- B₂PAs in P3m1, #156, (0001) in-plane biaxial strain of -2.4%: PBEsol wavenumber of the lowest-lying optical phonon at the Brillouin zone centre (negative if imaginary) 170.7 cm⁻¹, average electronic part of the relative permittivity 9.503, n_∞ (orientational average) 3.083, optical birefringence (extraordinary minus ordinary) 0.161
- PbGe₃O₈ in C2/m, #12, [010] axis strained uniaxially by -0.8%: r2SCAN electron effective mass m* 0.20 m0